The reaction O-H* + ZrCp(NMe2)3 → O-Zr(C5H5)(NMe2)2* + HNMe2 (ZrCp(NMe2)3 = (cyclopentadienyl)tris(dimethylamido)zirconium) at a full inhibitor layer of (dimethylamino)trimethylsilane (bound by SiMe3(NMe2) + H* → SiC3H9* + C2H7N; 2.5 per nm²) on non-crystalline HfO2 with 6.7 surface OH groups per square nanometer (A = 1.19 nm², P = 10 Pa) was studied in transition-state theory on rev-vdW-DF2//r2SCAN+rVV10 (remark: not checked against measurements; a surface atom is drawn up, over an unknown barrier; an unconfirmed saddle; one patch of a glass that a learned potential made; with estimated vibrations), where its Arrhenius activation energy of the reaction from the adsorbed state (250 °C) equals 2.11 eV, its log10 of the rate constant of the reaction from the adsorbed state in s⁻¹ (250 °C) equals -10.6, its log10 of the reverse rate constant in s⁻¹ (250 °C) equals 5.1 and its log10 of the reaction probability per collision (250 °C) equals -24.2.